- NbRh4 (space group I4/m): DFT-PBE cell volume per atom 14.7 Å³/atom
- monoclinic LuTeCl(100) surface (space group C2/m): vdW-DF-cx VBM depth below vacuum 5.67 eV
- monoclinic K3LaF6 (space group P21/c): DFT (r2SCAN) calculated density 3.11 g/cm3, ΔE vs. competing phases 64 meV atom⁻¹, cohesive energy per atom 4.70 eV atom⁻¹
- GaP with 25% GaAs, doped with 10^19.3 cm⁻³ Be, grown at 1000 °C with anion share 0.5 and 10^−1 bar of hydrogen, annealed at 475 °C: HSE (33% exact exchange) defect energies in mass action log10 of the free hole concentration p in cm⁻³ 19.29, supersaturation (μ − μ_sat) -0.163 eV
- Ca6AlSbO2 (space group P4/mmm): DFT (r2SCAN) ΔE vs. competing phases 12 meV atom⁻¹, cohesive energy per atom 4.12 eV atom⁻¹, density of states at the Fermi level 0.08 per eV per atom
- negatively charged NV center in cubic SiC strained by (+1.45%, +1.45%, −1.1%): ΔSCF r²SCAN zero-phonon transition energy 0.8449 eV
- tetragonal RhAuZn2 (space group P4/mmm): DFT (r2SCAN) calculated density 12.43 g/cm3, ΔE vs. competing phases 23 meV atom⁻¹, cohesive energy per atom 3.33 eV atom⁻¹, density of states at the Fermi level 0.32 per eV per atom
- configuration 802879 of 2 C and 2 O added to Cu(111) lacking 1 host Cu: PBEsol E_rel (start = 0) -2.22 eV
- BeTiN2 (space group P-3m1), (0001) surface: r²SCAN+rVV10 semi-local DFT ionization potential (IP) 7.81 eV, χ (semilocal DFT) 5.13 eV
- tetragonal La3Fe4Si4 (space group I4/mmm): DFT (r2SCAN) net spin moment 0.00 μB per atom
- orthorhombic RbCdZrF7 (space group Cmcm): DFT (r2SCAN) formation enthalpy -3.44 eV atom⁻¹
- tetragonal LiTiBi(001) surface (space group P4/nmm): r²SCAN+rVV10 vacuum work function 3.58 eV
- ZnTe grown in a hydrogen ambient (10^0 bar, 1000 °C, anion share 0.2) with As at a doping level of 10^19.3 cm⁻³: HSE (33% exact exchange) with PBEsol spin-orbit shift acceptor energy level 0.0481 eV
- orthorhombic BaRh3Ge2 (space group Imma): DFT (r2SCAN) calculated band gap 0.00 eV
- monoclinic Ni3RhSb8 (space group P2/m): DFT (r2SCAN) cell volume per atom 21.5 Å³/atom
- BaAsSe3 (space group P21/c): r²SCAN+rVV10 cell volume per atom 30.1 Å³/atom
- Sr2GaSbO6 (space group I4/m): rev-vdW-DF2 cell volume per atom 12.4 Å³/atom
- CrIr (space group Pmma), (100) surface, no spin: DFT (r2SCAN) surface energy 2.67 J/m2
- tetragonal ThGeTe (space group I4/mmm): r²SCAN+rVV10 cell volume per atom 27.1 Å³/atom
- InP: the InP(110) surface with 2 O and 4 H added, and 1 P removed, structure 62b55e: PBEsol E_rel (start = 0) 0.17 eV
- cubic SrPd(211) surface (space group Pm-3m): DFT-PBE vacuum work function 2.69 eV
- CrB-type ZrNi: DFT (r2SCAN) calculated band gap 0.00 eV [observed: band gap = 0 eV (CrB type, a metal, no gap)]
- orthorhombic Al2CO (aluminum monoxycarbide) (space group Pmc21), (110)-oriented surface: HSE06, with the vacuum from r²SCAN HSE06 ionization potential 6.32 eV, electron affinity (EA) from the HSE06 hybrid functional 2.75 eV
- trigonal KGeSiH (space group P3m1): r²SCAN+rVV10 net spin moment 0.00 μB per atom